compound & system & method & remark & atoms-in-molecules (AIM) Bader charge of In [e] & sum of the Bader charges of the ligands [e] & distance the In atom is displaced outwards [Å] & minimum bond length of the In atom to the surface [Å] & number of remaining In–surface bonds \\
\hline
fluorinated bixbyite In2O3(111) with 3.4 F/nm² & top In atom (originally bonded to 3 O and 3 F) carrying 1 C2H5 (the surface has 1 F fewer), 1.78 nm² surface cell & r2SCAN+rVV10 & a state may be metastable & 1.76 & -0.37 & 0.20 & 2.12 & 5 \\